Cd3 Pb1 Se1 Te3 in R3m was studied in DFT (PBEsol) (remark: without LO-TO splitting), where its ω_max(Γ) equals 155 cm^-1.
Within r2SCAN0, Al1 In3 O8 Sn1 in Cm is found to have a calculated band-gap energy of 4.26 eV.
TiV5 in P-3m1 was studied in DFT (PBEsol), where its density of states N(E) averaged over approximately EF ± 0.2 eV equals 1.734 states/eV per atom, its Voigt–Reuss–Hill shear modulus equals 22.83 GPa, its VRH Young's modulus equals 65.67 GPa, its second-order elastic constant C11 equals 206.0 GPa, its second-order elastic constant C12 equals 176.3 GPa and its second-order elastic constant C13 equals 151.9 GPa.
Experiment gives unstrained YC2 (CaC2 type (C11a), body-centred tetragonal, I4/mmm) a band gap of 0 eV (a metal, no gap). Within SOGGA, alpha-YC2 ((001)-plane biaxial strain: +2%) is found to have a calculated band-gap energy of 0.00 eV.
Cd1 Se3 Te1 Zn3 in Pm was studied in Stillinger-Weber (force field), where its V/N equals 25.4 A^3/atom.
Within mBEEF, Mg1 Nb2 Ni3 in P4/mmm (in the MgNb2Ir3 lattice) is found to have a density of states N(E) averaged over approximately EF ± 0.2 eV of 1.008 states/eV per atom.
Within HISS, NbVW in P-3m1 (+3.6% shear strain between [0001] and [1-100]) (remark: doubtful: it relaxed to a cell whose proportions differ from the given one's by over 8%) is found to have a density of states N(E) averaged over approximately EF ± 0.2 eV of 0.747 states/eV per atom, a strain energy of 4.316 meV atom⁻¹ and a σ_shear of 2.586 GPa.
Within r2SCAN-L, Nb3 Pt4 in I4/mmm is found to have a V/N of 16.8 A^3/atom.
ordered Cs0.5Li0.5I in P4/nmm ([001] axis strained uniaxially by +3%) was studied in r2SCAN meta-GGA, where its calculated band-gap energy equals 4.09 eV.
Be4 O1 Se3 in P-43m was studied in DFT (PBEsol), where its incompressibility equals 98 GPa.
Within HSE06+BSE, SrAlGaS4 in I222 is found to have an exciton binding energy (lowest direct state) of 0.320 eV and a refractive index n at 589 nm with electron-hole interaction of 2.391.
Within DFT (PBEsol), Ni2 Pt1 Sc1 in P4/mmm (at 10 GPa) is found to have a magnetization M of 0.07 μB per atom.
Zn3Al in C2/m (+2% biaxial strain in the (010) plane) was studied in DFT (PBEsol), where its frequency of the lowest Γ-point optical mode (negative values denote imaginary frequencies) equals 79.37 cm^-1.
In experiments on BeTe (F-43m), the refractive index is 2.65 (at 589 nm). Within HSE06+BSE, wurtzite BeTe in P6_3mc is found to have a refractive index n at 589 nm with electron-hole interaction of 2.933.
Within G0W0+BSE, ordered Ga0.2Al0.8N in Immm (at 9 GPa) is found to have a refractive index n at 589 nm with electron-hole interaction of 2.296.
Within AM05, Cs5F4Cl in C2/m (+3.38% shear strain between [100] and [010]) is found to have a calculated Eg^dir of 5.188 eV.
Cd1 S2 Te2 Zn3 in Amm2 was studied in rev-vdW-DF2, where its V/N equals 25.9 A^3/atom.
Within PBEsol+SOC, Al1 Ca1 Pt2 Ti1 in I-4m2 is found to have a density of states N(E) averaged over approximately EF ± 0.2 eV of 0.843 states/eV per atom.
Ga3Al2P2Sb3 in R3m was studied in HSE06 hybrid DFT, where its calculated band-gap energy equals 0.85 eV.
Within DD-RSH-CAM, BaO2 in C2/m is found to have a calculated band-gap energy of 5.72 eV.
Cd1 Cu1 La2 Si2 in P-6m2 was studied in DFT-LDA, where its V/N equals 22.0 A^3/atom.
Within rVV10, SiTe2 in Ibam (-1.5% biaxial strain in the (001) plane) is found to have a V/N of 33.6 A^3/atom.
Within BEEF-vdW, Ir1 Li1 Se2 in R-3m is found to have a second-order elastic constant C13 of 33.79 GPa, a second-order elastic constant C33 of 59.79 GPa, a second-order elastic constant C44 of 14.26 GPa, a νH of 0.313, a polycrystalline longitudinal sound velocity of 3.438 km/s and a shear sound speed (polycrystalline) of 1.795 km/s.
Ag2 In1 Ni1 in I4/mmm was studied in r2SCAN meta-GGA (remark: without LO-TO splitting), where its ω_max(Γ) equals 173 cm^-1.